hexagonal CrMnP in P-62m, no. 189 by r2SCAN meta-GGA => average interband dielectric loss factor ε″ over the 800–2500 nm band 27
rhombohedral Mg2Ni3Sn2 in R3m, no. 160 by r2SCAN meta-GGA => theoretical band gap including spin-orbit coupling 0.00 eV